First-principles data

With MACE-MPA-0 (machine-learned potential), we obtain for Ca2LaIn9 (I4/mmm) (I4/mmm order with 67% unlike pairs) a volume of 26.9 Å³/atom.